Calculated properties

At the r2SCAN level, CdZn2Bi2 in P-3m1 shows a density of states within about 0.4 eV of the Fermi energy of 0.303 states/eV per atom. At the optPBE-vdW level, WPt2Co in Ama2 shows a density of states within about 0.4 eV of the Fermi energy of 0.831 states/eV per atom, a spin polarization around the Fermi energy of -16.96 % and a largest single-site spin moment (m_max) of 0.785 μB. According to PBEsol, Cu3In in Pmmn has a density of states within about 0.4 eV of the Fermi energy of 0.316 states/eV per atom. According to optB88-vdW+U, GdYIn2Al4 in P4/mmm (1 + 1 superlattice) has a density of states within about 0.4 eV of the Fermi energy of 0.374 states/eV per atom, a spin polarization around the Fermi energy of -3.81 % and a largest single-site spin moment (m_max) of 6.920 μB. At the MGGAC level, IrGe in Pnma shows a density of states within about 0.4 eV of the Fermi energy of 0.469 states/eV per atom. At the r2SCAN level, SrCaAu2Zn2 in Pmc21 (1 + 1 superlattice) shows a density of states within about 0.4 eV of the Fermi energy of 0.532 states/eV per atom. According to MVS, B2 NdCd has a density of states within about 0.4 eV of the Fermi energy of 2.760 states/eV per atom, a spin polarization around the Fermi energy of 76.99 % and a largest single-site spin moment (m_max) of 3.487 μB. According to LDA, TaMo4 in I4/m has a density of states within about 0.4 eV of the Fermi energy of 0.527 states/eV per atom. According to PBEsol, BaSrNi6 in R-3m (2 + 2 superlattice) has a density of states within about 0.4 eV of the Fermi energy of 1.235 states/eV per atom and a largest single-site spin moment (m_max) of 0.116 μB. At the r2SCAN level, Ba4Cu3Ag3 in P2/m (1 + 1 superlattice) shows a density of states within about 0.4 eV of the Fermi energy of 0.530 states/eV per atom. According to r2SCAN, In2AsP in P4/nmm (2 + 2 superlattice) has a density of states within about 0.4 eV of the Fermi energy of 0.481 states/eV per atom. According to optB88-vdW, TiRhCu4 in F-43m (remark: doubtful: the average over energy may be far from the value at the Fermi level itself, and can even change the other way) has a density of states within about 0.4 eV of the Fermi energy of 0.651 states/eV per atom. At the r2SCAN level, Ba4Pt2CuAu in R3m (1 + 1 superlattice) shows a density of states within about 0.4 eV of the Fermi energy of 0.671 states/eV per atom. According to LAK, Zr2FeZn in P4/mmm has a density of states within about 0.4 eV of the Fermi energy of 0.685 states/eV per atom, a spin polarization around the Fermi energy of -7.71 % and a largest single-site spin moment (m_max) of 2.187 μB. At the PBEsol level, GdYRu2Pd2 in Pmma (2 + 2 superlattice) shows a density of states within about 0.4 eV of the Fermi energy of 0.748 states/eV per atom, a spin polarization around the Fermi energy of -2.49 % and a largest single-site spin moment (m_max) of 6.810 μB. At the LDA level, Mg2Cd2CoCu3 in P4mm (1 + 1 superlattice) shows a density of states within about 0.4 eV of the Fermi energy of 0.501 states/eV per atom, a spin polarization around the Fermi energy of -20.38 %, a polycrystalline shear modulus in the Voigt-Reuss-Hill approximation of 36.27 GPa, a Young's modulus E in the Hill approximation of 97.94 GPa, a maximum zone-centre phonon frequency ω_max of the modelled cell of 310.0 1/cm and a largest single-site spin moment (m_max) of 0.635 μB.